r2SCAN shifted to the HSE06 gap run on Nd2S5U [No. 62] finished: refractive index at long wavelengths = 2.69, electronic permittivity = 7.22, refractive index at 589 nm = 2.95, birefringence at long wavelengths = 0.147, birefringence at 589 nm = 0.121, onset of direct absorption at 1 per μm = 1.71 eV
r²SCAN run on Ba4O12PoRu3 [No. 12], 99Ru Mössbauer spectrum finished: mean isomer shift against Ru metal = -0.27 mm/s